Relaxed structures from a DFT study of an adlayer of MeCp on Ir(100)

They can include metastable forms and reference structures, such as a clean host or a free molecule. Learned potentials proposed many of the starting structures, and made any amorphous part.

A slab (C18H21Ir80), relaxed in rev-vdW-DF2 with the first 48 atoms held:
119
Lattice="10.9144 0 0 0 10.9144 0 0 0 27.5" pbc="T T F"
Ir 0 0 6
Ir 2.729 0 6
Ir 5.457 0 6
Ir 8.186 0 6
Ir 0 2.729 6
Ir 2.729 2.729 6
Ir 5.457 2.729 6
Ir 8.186 2.729 6
Ir 0 5.457 6
Ir 2.729 5.457 6
Ir 5.457 5.457 6
Ir 8.186 5.457 6
Ir 0 8.186 6
Ir 2.729 8.186 6
Ir 5.457 8.186 6
Ir 8.186 8.186 6
Ir 1.364 1.364 7.929
Ir 4.093 1.364 7.929
Ir 6.822 1.364 7.929
Ir 9.55 1.364 7.929
Ir 1.364 4.093 7.929
Ir 4.093 4.093 7.929
Ir 6.822 4.093 7.929
Ir 9.55 4.093 7.929
Ir 1.364 6.822 7.929
Ir 4.093 6.822 7.929
Ir 6.822 6.822 7.929
Ir 9.55 6.822 7.929
Ir 1.364 9.55 7.929
Ir 4.093 9.55 7.929
Ir 6.822 9.55 7.929
Ir 9.55 9.55 7.929
Ir 0 0 9.859
Ir 2.729 0 9.859
Ir 5.457 0 9.859
Ir 8.186 0 9.859
Ir 0 2.729 9.859
Ir 2.729 2.729 9.859
Ir 5.457 2.729 9.859
Ir 8.186 2.729 9.859
Ir 0 5.457 9.859
Ir 2.729 5.457 9.859
Ir 5.457 5.457 9.859
Ir 8.186 5.457 9.859
Ir 0 8.186 9.859
Ir 2.729 8.186 9.859
Ir 5.457 8.186 9.859
Ir 8.186 8.186 9.859
Ir 4.068 1.342 11.825
Ir 1.363 1.365 11.847
Ir 6.822 1.366 11.792
Ir 9.572 1.383 11.833
Ir 1.354 4.082 11.806
Ir 4.097 4.085 11.817
Ir 6.822 4.1 11.824
Ir 1.361 6.822 11.81
Ir 4.099 6.827 11.819
Ir 6.83 6.812 11.796
Ir 9.54 6.819 11.834
Ir 1.373 9.565 11.802
Ir 4.091 9.552 11.834
Ir 6.822 9.551 11.809
Ir 9.55 9.557 11.82
Ir 9.533 4.11 11.852
Ir 5.488 0.017 13.633
Ir 8.17 0.018 13.629
Ir 5.463 2.704 13.625
Ir 8.159 2.7 13.631
Ir 2.721 5.442 13.639
Ir 0.015 8.206 13.649
Ir 2.752 0.013 13.746
Ir 10.896 2.718 13.747
Ir 2.75 2.762 13.685
Ir 0.017 5.486 13.68
Ir 5.45 5.468 13.663
Ir 2.719 8.162 13.672
Ir 5.492 8.177 13.665
Ir 8.164 8.198 13.664
Ir 10.899 10.881 13.687
Ir 8.179 5.418 13.796
C 2.201 4.93 15.629
C 6.077 7.572 15.632
C 0.579 8.714 15.634
C 0.926 2.906 15.739
C 2.331 3.421 15.693
C 0.743 5.269 15.683
C 5.818 6.088 15.675
C 7.575 7.749 15.666
C 2.044 8.387 15.687
C 0.437 10.222 15.695
C 1.839 10.748 15.746
C 0.01 4.011 15.756
C 8.162 6.393 15.803
C 2.768 9.652 15.763
C 7.121 5.404 15.864
H 9.909 3.94 16.132
H 3.792 9.734 16.126
H 6.52 3.358 16.213
H 2.074 0.75 16.277
H 0.683 1.993 16.273
H 2.865 5.485 16.307
H 4.98 5.739 16.291
H 0.411 6.129 16.27
H 9.14 6.246 16.265
H 2.396 7.532 16.27
H 5.499 8.192 16.333
H 10.83 8.162 16.318
H 7.97 8.55 16.304
H 9.373 10.187 16.547
H 10.111 0.866 16.633
H 3.589 1.867 16.62
H 4.288 3.482 16.583
C 3.345 2.934 16.714
H 8.181 3.697 16.714
C 7.175 4.127 16.653
C 10.328 10.707 16.709
H 2.974 3.126 17.74
H 6.827 4.333 17.683
H 10.677 10.486 17.736

A slab (C18H21Ir80), relaxed in rev-vdW-DF2 with the first 48 atoms held:
119
Lattice="10.9144 0 0 0 10.9144 0 0 0 27.5" pbc="T T F"
Ir 0 0 6
Ir 2.729 0 6
Ir 5.457 0 6
Ir 8.186 0 6
Ir 0 2.729 6
Ir 2.729 2.729 6
Ir 5.457 2.729 6
Ir 8.186 2.729 6
Ir 0 5.457 6
Ir 2.729 5.457 6
Ir 5.457 5.457 6
Ir 8.186 5.457 6
Ir 0 8.186 6
Ir 2.729 8.186 6
Ir 5.457 8.186 6
Ir 8.186 8.186 6
Ir 1.364 1.364 7.929
Ir 4.093 1.364 7.929
Ir 6.822 1.364 7.929
Ir 9.55 1.364 7.929
Ir 1.364 4.093 7.929
Ir 4.093 4.093 7.929
Ir 6.822 4.093 7.929
Ir 9.55 4.093 7.929
Ir 1.364 6.822 7.929
Ir 4.093 6.822 7.929
Ir 6.822 6.822 7.929
Ir 9.55 6.822 7.929
Ir 1.364 9.55 7.929
Ir 4.093 9.55 7.929
Ir 6.822 9.55 7.929
Ir 9.55 9.55 7.929
Ir 0 0 9.859
Ir 2.729 0 9.859
Ir 5.457 0 9.859
Ir 8.186 0 9.859
Ir 0 2.729 9.859
Ir 2.729 2.729 9.859
Ir 5.457 2.729 9.859
Ir 8.186 2.729 9.859
Ir 0 5.457 9.859
Ir 2.729 5.457 9.859
Ir 5.457 5.457 9.859
Ir 8.186 5.457 9.859
Ir 0 8.186 9.859
Ir 2.729 8.186 9.859
Ir 5.457 8.186 9.859
Ir 8.186 8.186 9.859
Ir 6.839 1.347 11.843
Ir 1.369 1.364 11.833
Ir 4.109 1.369 11.799
Ir 9.563 1.362 11.835
Ir 1.365 4.095 11.829
Ir 4.09 4.081 11.821
Ir 6.803 4.068 11.833
Ir 9.559 4.103 11.806
Ir 1.335 6.813 11.829
Ir 4.08 6.816 11.788
Ir 6.818 6.818 11.806
Ir 9.541 6.821 11.829
Ir 1.362 9.549 11.828
Ir 4.09 9.548 11.807
Ir 6.82 9.547 11.818
Ir 9.55 9.553 11.805
Ir 2.751 5.478 13.625
Ir 5.44 5.482 13.621
Ir 2.739 8.169 13.637
Ir 5.43 8.162 13.623
Ir 5.434 10.888 13.647
Ir 2.758 0.012 13.669
Ir 2.746 2.717 13.671
Ir 10.909 2.743 13.674
Ir 8.227 2.759 13.673
Ir 8.157 5.438 13.655
Ir 8.173 8.182 13.654
Ir 10.898 8.219 13.68
Ir 0.014 10.889 13.7
Ir 8.174 0.021 13.752
Ir 5.477 2.765 13.786
Ir 0.046 5.476 13.773
C 3.421 0.642 15.614
C 8.852 3.384 15.633
C 10.214 8.797 15.63
C 4.891 0.368 15.652
C 3.245 2.138 15.671
C 10.361 3.244 15.677
C 8.55 4.856 15.661
C 8.726 8.559 15.667
C 10.438 10.292 15.719
C 5.565 1.671 15.778
C 4.604 2.739 15.846
C 0.013 4.617 15.83
C 9.838 5.545 15.762
C 8.086 9.88 15.763
C 9.082 10.908 15.756
H 8.938 0.959 16.236
H 6.573 1.76 16.181
H 2.139 4.499 16.214
H 4.346 4.863 16.229
H 9.926 6.541 16.178
H 7.084 9.995 16.166
H 2.822 0.056 16.313
H 2.449 2.504 16.33
H 10.769 2.469 16.336
H 7.714 5.212 16.274
H 8.313 7.757 16.289
H 10.833 8.219 16.332
H 5.218 10.442 16.277
H 8.289 2.78 16.36
C 4.829 3.976 16.67
C 1.23 4.926 16.655
H 1.385 6.013 16.726
H 0.802 0.807 16.792
H 5.902 4.191 16.766
C 0.454 10.682 16.849
H 1.328 10.017 16.86
H 4.414 3.823 17.684
H 1.105 4.519 17.676
H 10.839 10.549 17.812

A slab (C18H21Ir80), relaxed in rev-vdW-DF2 with the first 48 atoms held:
119
Lattice="10.9144 0 0 0 10.9144 0 0 0 27.5" pbc="T T F"
Ir 0 0 6
Ir 2.729 0 6
Ir 5.457 0 6
Ir 8.186 0 6
Ir 0 2.729 6
Ir 2.729 2.729 6
Ir 5.457 2.729 6
Ir 8.186 2.729 6
Ir 0 5.457 6
Ir 2.729 5.457 6
Ir 5.457 5.457 6
Ir 8.186 5.457 6
Ir 0 8.186 6
Ir 2.729 8.186 6
Ir 5.457 8.186 6
Ir 8.186 8.186 6
Ir 1.364 1.364 7.929
Ir 4.093 1.364 7.929
Ir 6.822 1.364 7.929
Ir 9.55 1.364 7.929
Ir 1.364 4.093 7.929
Ir 4.093 4.093 7.929
Ir 6.822 4.093 7.929
Ir 9.55 4.093 7.929
Ir 1.364 6.822 7.929
Ir 4.093 6.822 7.929
Ir 6.822 6.822 7.929
Ir 9.55 6.822 7.929
Ir 1.364 9.55 7.929
Ir 4.093 9.55 7.929
Ir 6.822 9.55 7.929
Ir 9.55 9.55 7.929
Ir 0 0 9.859
Ir 2.729 0 9.859
Ir 5.457 0 9.859
Ir 8.186 0 9.859
Ir 0 2.729 9.859
Ir 2.729 2.729 9.859
Ir 5.457 2.729 9.859
Ir 8.186 2.729 9.859
Ir 0 5.457 9.859
Ir 2.729 5.457 9.859
Ir 5.457 5.457 9.859
Ir 8.186 5.457 9.859
Ir 0 8.186 9.859
Ir 2.729 8.186 9.859
Ir 5.457 8.186 9.859
Ir 8.186 8.186 9.859
Ir 1.38 1.374 11.801
Ir 4.096 1.362 11.846
Ir 6.812 1.356 11.804
Ir 9.552 1.365 11.809
Ir 1.359 4.095 11.841
Ir 4.069 4.067 11.832
Ir 6.811 4.097 11.818
Ir 9.556 4.105 11.827
Ir 1.36 6.817 11.815
Ir 4.092 6.817 11.793
Ir 6.823 6.819 11.821
Ir 9.545 6.827 11.797
Ir 1.374 9.549 11.815
Ir 6.833 9.537 11.844
Ir 9.547 9.545 11.826
Ir 4.112 9.568 11.83
Ir 0.023 0.012 13.644
Ir 8.172 2.723 13.64
Ir 2.74 5.484 13.639
Ir 5.431 5.466 13.632
Ir 2.745 8.168 13.626
Ir 5.428 8.157 13.632
Ir 8.217 0.021 13.679
Ir 5.494 2.744 13.686
Ir 10.898 2.716 13.673
Ir 2.743 2.751 13.746
Ir 8.192 5.459 13.663
Ir 10.899 5.497 13.709
Ir 0.011 8.169 13.656
Ir 2.702 10.887 13.681
Ir 5.45 10.899 13.742
Ir 8.151 8.194 13.76
C 0.551 0.533 15.633
C 7.668 2.195 15.63
C 2.051 0.348 15.696
C 8.034 0.746 15.688
C 5.67 0.875 15.741
C 2.615 1.725 15.738
C 0.265 2.009 15.673
C 6.155 2.296 15.694
C 1.561 2.692 15.749
C 8.774 5.886 15.666
C 10.27 6.137 15.69
C 10.441 7.644 15.653
C 8.105 7.198 15.789
C 9.09 8.238 15.776
C 6.798 10.897 15.761
H 1.685 3.697 16.139
H 6.737 9.873 16.125
H 3.555 1.938 16.231
H 7.095 7.3 16.189
H 8.94 9.223 16.216
H 8.911 0.433 16.259
H 4.778 0.604 16.299
H 10.344 2.374 16.277
H 8.21 2.873 16.306
H 8.409 5.065 16.297
H 0.317 8.046 16.299
H 10.892 10.804 16.317
H 6.152 4.274 16.548
H 2.029 9.259 16.487
H 3.611 10.018 16.613
C 5.654 3.306 16.714
H 4.576 3.5 16.652
C 2.534 10.216 16.683
H 1.168 5.657 16.792
H 10.791 4.418 16.923
C 0.081 5.494 16.856
H 5.894 2.962 17.738
H 2.296 10.531 17.718
H 10.64 5.955 17.798

A slab (C18H21Ir80), relaxed in rev-vdW-DF2 with the first 48 atoms held:
119
Lattice="10.9144 0 0 0 10.9144 0 0 0 27.5" pbc="T T F"
Ir 0 0 6
Ir 2.729 0 6
Ir 5.457 0 6
Ir 8.186 0 6
Ir 0 2.729 6
Ir 2.729 2.729 6
Ir 5.457 2.729 6
Ir 8.186 2.729 6
Ir 0 5.457 6
Ir 2.729 5.457 6
Ir 5.457 5.457 6
Ir 8.186 5.457 6
Ir 0 8.186 6
Ir 2.729 8.186 6
Ir 5.457 8.186 6
Ir 8.186 8.186 6
Ir 1.364 1.364 7.929
Ir 4.093 1.364 7.929
Ir 6.822 1.364 7.929
Ir 9.55 1.364 7.929
Ir 1.364 4.093 7.929
Ir 4.093 4.093 7.929
Ir 6.822 4.093 7.929
Ir 9.55 4.093 7.929
Ir 1.364 6.822 7.929
Ir 4.093 6.822 7.929
Ir 6.822 6.822 7.929
Ir 9.55 6.822 7.929
Ir 1.364 9.55 7.929
Ir 4.093 9.55 7.929
Ir 6.822 9.55 7.929
Ir 9.55 9.55 7.929
Ir 0 0 9.859
Ir 2.729 0 9.859
Ir 5.457 0 9.859
Ir 8.186 0 9.859
Ir 0 2.729 9.859
Ir 2.729 2.729 9.859
Ir 5.457 2.729 9.859
Ir 8.186 2.729 9.859
Ir 0 5.457 9.859
Ir 2.729 5.457 9.859
Ir 5.457 5.457 9.859
Ir 8.186 5.457 9.859
Ir 0 8.186 9.859
Ir 2.729 8.186 9.859
Ir 5.457 8.186 9.859
Ir 8.186 8.186 9.859
Ir 4.075 1.345 11.83
Ir 1.367 1.361 11.846
Ir 6.826 1.365 11.793
Ir 9.576 1.388 11.832
Ir 1.355 4.077 11.801
Ir 4.094 4.084 11.816
Ir 6.826 4.097 11.815
Ir 9.548 4.098 11.841
Ir 1.364 6.82 11.809
Ir 4.098 6.824 11.826
Ir 6.816 6.827 11.797
Ir 9.538 6.816 11.827
Ir 4.107 9.539 11.844
Ir 6.825 9.549 11.821
Ir 1.373 9.56 11.804
Ir 9.546 9.561 11.818
Ir 5.487 0.03 13.632
Ir 8.177 0.026 13.632
Ir 5.476 2.713 13.626
Ir 8.159 2.717 13.639
Ir 2.717 5.435 13.644
Ir 0.006 8.2 13.64
Ir 2.745 0.007 13.742
Ir 10.892 2.715 13.746
Ir 2.756 2.755 13.681
Ir 5.474 5.447 13.656
Ir 0.013 5.474 13.673
Ir 8.146 5.472 13.708
Ir 2.708 8.154 13.679
Ir 8.185 8.179 13.663
Ir 10.9 10.878 13.687
Ir 5.449 8.221 13.76
C 2.196 4.909 15.632
C 0.535 8.705 15.63
C 1.006 2.842 15.738
C 2.383 3.408 15.696
C 0.038 3.896 15.749
C 0.719 5.192 15.673
C 5.999 5.933 15.652
C 7.506 6.1 15.689
C 7.76 7.597 15.666
C 1.985 8.338 15.688
C 0.435 10.217 15.694
C 1.856 10.703 15.741
C 5.407 7.284 15.775
C 6.449 8.267 15.789
C 2.748 9.575 15.761
H 9.948 3.77 16.14
H 3.773 9.636 16.123
H 0.795 1.902 16.23
H 4.423 7.436 16.217
H 6.35 9.278 16.187
H 2.127 0.68 16.299
H 5.595 5.143 16.299
H 2.839 5.483 16.316
H 0.354 6.028 16.278
H 2.299 7.462 16.259
H 8.583 7.96 16.296
H 10.773 8.162 16.306
H 4.387 3.432 16.488
H 9.371 10.221 16.548
H 10.145 0.884 16.649
H 3.628 1.85 16.614
C 3.429 2.928 16.684
C 10.338 10.719 16.713
H 7.984 4.286 16.788
C 8.148 5.373 16.854
H 9.225 5.575 16.922
H 3.114 3.166 17.718
H 10.683 10.481 17.738
H 7.687 5.726 17.797

A slab (C24H28Ir80), relaxed in rev-vdW-DF2 with the first 48 atoms held:
132
Lattice="10.9144 0 0 0 10.9144 0 0 0 27.5" pbc="T T F"
Ir 0 0 6
Ir 2.729 0 6
Ir 5.457 0 6
Ir 8.186 0 6
Ir 0 2.729 6
Ir 2.729 2.729 6
Ir 5.457 2.729 6
Ir 8.186 2.729 6
Ir 0 5.457 6
Ir 2.729 5.457 6
Ir 5.457 5.457 6
Ir 8.186 5.457 6
Ir 0 8.186 6
Ir 2.729 8.186 6
Ir 5.457 8.186 6
Ir 8.186 8.186 6
Ir 1.364 1.364 7.929
Ir 4.093 1.364 7.929
Ir 6.822 1.364 7.929
Ir 9.55 1.364 7.929
Ir 1.364 4.093 7.929
Ir 4.093 4.093 7.929
Ir 6.822 4.093 7.929
Ir 9.55 4.093 7.929
Ir 1.364 6.822 7.929
Ir 4.093 6.822 7.929
Ir 6.822 6.822 7.929
Ir 9.55 6.822 7.929
Ir 1.364 9.55 7.929
Ir 4.093 9.55 7.929
Ir 6.822 9.55 7.929
Ir 9.55 9.55 7.929
Ir 0 0 9.859
Ir 2.729 0 9.859
Ir 5.457 0 9.859
Ir 8.186 0 9.859
Ir 0 2.729 9.859
Ir 2.729 2.729 9.859
Ir 5.457 2.729 9.859
Ir 8.186 2.729 9.859
Ir 0 5.457 9.859
Ir 2.729 5.457 9.859
Ir 5.457 5.457 9.859
Ir 8.186 5.457 9.859
Ir 0 8.186 9.859
Ir 2.729 8.186 9.859
Ir 5.457 8.186 9.859
Ir 8.186 8.186 9.859
Ir 1.361 1.359 11.826
Ir 4.102 1.351 11.801
Ir 6.818 1.369 11.826
Ir 9.559 1.378 11.801
Ir 1.353 4.08 11.83
Ir 4.089 4.08 11.824
Ir 6.812 4.09 11.82
Ir 9.531 4.117 11.829
Ir 1.367 6.821 11.794
Ir 4.081 6.805 11.822
Ir 6.824 6.823 11.794
Ir 9.538 6.838 11.822
Ir 4.074 9.526 11.829
Ir 1.355 9.553 11.82
Ir 6.811 9.563 11.83
Ir 9.546 9.562 11.824
Ir 2.721 0.01 13.639
Ir 8.178 2.719 13.639
Ir 5.445 5.456 13.644
Ir 10.902 8.187 13.644
Ir 8.232 0.03 13.675
Ir 10.908 0.008 13.712
Ir 2.775 2.698 13.675
Ir 5.451 2.72 13.712
Ir 0.033 2.763 13.741
Ir 2.698 5.427 13.698
Ir 0.021 5.501 13.65
Ir 8.2 5.457 13.743
Ir 5.478 8.142 13.65
Ir 2.743 8.186 13.743
Ir 8.155 8.216 13.698
Ir 5.49 10.88 13.741
C 3.11 0.557 15.636
C 8.893 0.71 15.604
C 3.436 2.018 15.604
C 8.567 2.171 15.636
C 5.807 6.039 15.641
C 0.584 6.125 15.602
C 6.041 7.518 15.602
C 0.35 7.604 15.641
C 10.403 0.585 15.746
C 4.946 2.144 15.746
C 9.829 2.907 15.74
C 7.127 5.396 15.743
C 2.074 5.895 15.709
C 8.152 6.394 15.742
C 2.695 7.249 15.742
C 7.531 7.748 15.709
C 1.67 8.247 15.743
C 4.372 10.736 15.74
C 5.467 0.742 15.755
C 0.01 1.987 15.755
H 9.874 3.931 16.103
H 7.256 4.397 16.143
H 1.798 9.246 16.143
H 4.417 9.712 16.103
H 2.268 0.236 16.247
H 7.725 2.493 16.247
H 9.11 6.244 16.235
H 3.653 7.399 16.235
H 8.339 0.093 16.317
H 6.408 0.52 16.259
H 0.951 2.208 16.259
H 2.882 2.636 16.317
H 0.001 5.531 16.323
H 4.987 5.672 16.26
H 10.444 7.971 16.26
H 5.458 8.112 16.323
H 1.781 4.096 16.863
H 3.457 4.686 16.908
C 2.41 4.996 16.877
C 7.868 8.647 16.877
H 8.914 8.957 16.908
H 7.238 9.547 16.863
C 5.346 2.891 17.012
H 5.173 3.968 16.97
H 10.63 9.675 16.97
C 10.804 10.752 17.012
H 6.396 2.732 17.293
H 0.939 10.911 17.293
H 2.186 5.536 17.818
H 7.643 8.107 17.818
H 10.202 0.239 17.851
H 4.745 2.49 17.851

A slab (C24H28Ir80), relaxed in rev-vdW-DF2 with the first 48 atoms held:
132
Lattice="10.9144 0 0 0 10.9144 0 0 0 27.5" pbc="T T F"
Ir 0 0 6
Ir 2.729 0 6
Ir 5.457 0 6
Ir 8.186 0 6
Ir 0 2.729 6
Ir 2.729 2.729 6
Ir 5.457 2.729 6
Ir 8.186 2.729 6
Ir 0 5.457 6
Ir 2.729 5.457 6
Ir 5.457 5.457 6
Ir 8.186 5.457 6
Ir 0 8.186 6
Ir 2.729 8.186 6
Ir 5.457 8.186 6
Ir 8.186 8.186 6
Ir 1.364 1.364 7.929
Ir 4.093 1.364 7.929
Ir 6.822 1.364 7.929
Ir 9.55 1.364 7.929
Ir 1.364 4.093 7.929
Ir 4.093 4.093 7.929
Ir 6.822 4.093 7.929
Ir 9.55 4.093 7.929
Ir 1.364 6.822 7.929
Ir 4.093 6.822 7.929
Ir 6.822 6.822 7.929
Ir 9.55 6.822 7.929
Ir 1.364 9.55 7.929
Ir 4.093 9.55 7.929
Ir 6.822 9.55 7.929
Ir 9.55 9.55 7.929
Ir 0 0 9.859
Ir 2.729 0 9.859
Ir 5.457 0 9.859
Ir 8.186 0 9.859
Ir 0 2.729 9.859
Ir 2.729 2.729 9.859
Ir 5.457 2.729 9.859
Ir 8.186 2.729 9.859
Ir 0 5.457 9.859
Ir 2.729 5.457 9.859
Ir 5.457 5.457 9.859
Ir 8.186 5.457 9.859
Ir 0 8.186 9.859
Ir 2.729 8.186 9.859
Ir 5.457 8.186 9.859
Ir 8.186 8.186 9.859
Ir 1.362 1.373 11.828
Ir 4.099 1.359 11.801
Ir 6.815 1.376 11.826
Ir 9.555 1.389 11.794
Ir 4.086 4.083 11.831
Ir 6.815 4.086 11.831
Ir 9.538 4.105 11.848
Ir 1.367 6.815 11.796
Ir 4.084 6.806 11.824
Ir 6.827 6.817 11.797
Ir 9.541 6.828 11.822
Ir 4.077 9.528 11.824
Ir 9.543 9.55 11.8
Ir 1.367 9.551 11.803
Ir 6.804 9.558 11.82
Ir 1.341 4.071 11.857
Ir 2.719 0.018 13.638
Ir 8.22 0.013 13.634
Ir 10.898 0.001 13.62
Ir 10.907 8.191 13.621
Ir 2.772 2.703 13.689
Ir 5.447 2.718 13.714
Ir 8.195 2.7 13.666
Ir 2.7 5.447 13.698
Ir 8.204 5.444 13.744
Ir 0.025 5.509 13.674
Ir 5.448 5.461 13.653
Ir 5.483 8.148 13.651
Ir 2.747 8.203 13.746
Ir 8.162 8.218 13.692
Ir 5.484 10.883 13.732
Ir 0.017 2.789 13.868
C 10.368 0.347 15.627
C 3.088 0.552 15.648
C 8.879 0.564 15.579
C 3.425 2.014 15.618
C 8.646 2.044 15.636
C 5.836 6.081 15.642
C 0.617 6.241 15.597
C 6.071 7.562 15.608
C 0.392 7.722 15.636
C 4.937 2.133 15.742
C 7.156 5.435 15.738
C 2.106 5.995 15.703
C 8.179 6.439 15.718
C 7.561 7.79 15.713
C 1.717 8.35 15.747
C 4.351 10.728 15.738
C 5.452 0.728 15.751
C 0.061 1.685 15.793
C 2.733 7.345 15.757
C 9.953 2.683 15.919
H 7.28 4.439 16.149
H 4.396 9.701 16.09
H 9.152 6.31 16.182
H 1.844 9.349 16.153
H 2.253 0.231 16.279
H 6.393 0.5 16.252
H 1.022 1.816 16.286
H 7.814 2.368 16.266
H 2.882 2.634 16.337
H 0.026 5.662 16.309
H 5.023 5.719 16.272
H 3.693 7.484 16.251
H 10.499 8.112 16.263
H 5.489 8.156 16.329
H 10.745 10.444 16.257
H 8.295 10.885 16.283
H 1.926 4.123 16.752
C 2.46 5.075 16.847
H 5.163 3.973 16.924
H 9.334 4.535 16.892
H 3.528 4.854 16.909
C 7.926 8.645 16.91
H 8.967 8.993 16.916
C 5.366 2.902 16.981
H 7.262 9.517 16.982
C 9.984 3.669 17.05
H 6.43 2.773 17.217
H 0.079 4.008 17.3
H 4.806 2.502 17.849
H 2.154 5.544 17.803
H 7.767 8.047 17.828
H 9.593 3.139 17.941

A slab (C24H28Ir80), relaxed in rev-vdW-DF2 with the first 48 atoms held:
132
Lattice="10.9144 0 0 0 10.9144 0 0 0 27.5" pbc="T T F"
Ir 0 0 6
Ir 2.729 0 6
Ir 5.457 0 6
Ir 8.186 0 6
Ir 0 2.729 6
Ir 2.729 2.729 6
Ir 5.457 2.729 6
Ir 8.186 2.729 6
Ir 0 5.457 6
Ir 2.729 5.457 6
Ir 5.457 5.457 6
Ir 8.186 5.457 6
Ir 0 8.186 6
Ir 2.729 8.186 6
Ir 5.457 8.186 6
Ir 8.186 8.186 6
Ir 1.364 1.364 7.929
Ir 4.093 1.364 7.929
Ir 6.822 1.364 7.929
Ir 9.55 1.364 7.929
Ir 1.364 4.093 7.929
Ir 4.093 4.093 7.929
Ir 6.822 4.093 7.929
Ir 9.55 4.093 7.929
Ir 1.364 6.822 7.929
Ir 4.093 6.822 7.929
Ir 6.822 6.822 7.929
Ir 9.55 6.822 7.929
Ir 1.364 9.55 7.929
Ir 4.093 9.55 7.929
Ir 6.822 9.55 7.929
Ir 9.55 9.55 7.929
Ir 0 0 9.859
Ir 2.729 0 9.859
Ir 5.457 0 9.859
Ir 8.186 0 9.859
Ir 0 2.729 9.859
Ir 2.729 2.729 9.859
Ir 5.457 2.729 9.859
Ir 8.186 2.729 9.859
Ir 0 5.457 9.859
Ir 2.729 5.457 9.859
Ir 5.457 5.457 9.859
Ir 8.186 5.457 9.859
Ir 0 8.186 9.859
Ir 2.729 8.186 9.859
Ir 5.457 8.186 9.859
Ir 8.186 8.186 9.859
Ir 1.375 1.362 11.794
Ir 4.097 1.355 11.841
Ir 6.816 1.363 11.796
Ir 9.55 1.368 11.807
Ir 1.362 4.098 11.82
Ir 4.086 4.069 11.841
Ir 6.804 4.101 11.823
Ir 9.557 4.106 11.813
Ir 1.355 6.815 11.828
Ir 4.094 6.812 11.8
Ir 6.808 6.83 11.821
Ir 9.556 6.835 11.796
Ir 1.351 9.536 11.83
Ir 4.094 9.549 11.831
Ir 6.805 9.554 11.827
Ir 9.532 9.565 11.829
Ir 0.026 0.032 13.649
Ir 8.176 2.735 13.625
Ir 10.906 2.724 13.641
Ir 8.212 5.483 13.649
Ir 8.165 8.172 13.642
Ir 5.457 0.02 13.689
Ir 8.218 0.002 13.736
Ir 2.746 2.728 13.731
Ir 5.503 2.713 13.724
Ir 2.703 5.465 13.659
Ir 5.482 5.45 13.709
Ir 10.888 5.453 13.713
Ir 0.017 8.204 13.746
Ir 2.758 8.165 13.66
Ir 5.439 8.183 13.717
Ir 2.706 10.883 13.701
C 0.579 0.64 15.604
C 0.336 2.12 15.644
C 7.737 2.257 15.623
C 8.781 6.114 15.603
C 3.355 7.553 15.61
C 8.479 7.579 15.642
C 2.067 0.417 15.71
C 5.883 0.698 15.671
C 8.25 0.871 15.745
C 2.682 1.769 15.711
C 6.221 2.175 15.719
C 1.656 2.766 15.728
C 4.16 5.32 15.709
C 10.288 5.966 15.738
C 2.953 6.12 15.661
C 5.322 6.172 15.72
C 4.87 7.602 15.736
C 9.751 8.297 15.744
C 10.837 7.362 15.755
C 7.149 10.874 15.757
H 4.16 4.28 16.009
H 1.791 3.768 16.12
H 9.813 9.318 16.114
H 7.21 9.861 16.141
H 9.192 0.65 16.236
H 3.653 1.912 16.168
H 2.079 5.823 16.237
H 7.635 7.922 16.234
H 0.005 0.034 16.321
H 5.052 0.372 16.305
H 10.435 2.494 16.265
H 8.202 3.023 16.261
H 8.209 5.48 16.299
H 6.224 5.892 16.269
H 0.856 7.578 16.273
H 2.831 8.219 16.297
H 5.193 9.428 16.922
C 2.417 10.489 16.917
C 5.793 2.869 17.01
H 6.127 3.915 17.034
H 10.123 4.184 16.978
C 10.616 5.164 16.987
C 5.303 8.343 16.995
H 1.794 9.585 16.958
H 3.469 10.197 16.961
H 4.718 2.846 17.232
H 0.771 5.01 17.178
H 6.337 8.127 17.294
H 2.19 0.161 17.83
H 6.294 2.348 17.849
H 4.67 7.998 17.835
H 10.219 5.719 17.859
